DFT results

Task: estimate the r2SCAN result for the Ni-Au-Sn compound NiAuSn6 (R-3).
Answer: nearest-neighbour bond length d(Ni–Sn) 2.53 angstrom and nearest-neighbour bond length d(Au–Sn) 2.82 angstrom

Q: What does r2SCAN give for the Mn-Ni-Pd-Ga compound MnNiPdGa (F-43m)?
A: The nearest-neighbour bond length d(Mn–Ni) is 2.59 angstrom, the nearest-neighbour bond length d(Mn–Pd) is 2.59 angstrom and the nearest-neighbour bond length d(Ni–Ga) is 2.59 angstrom.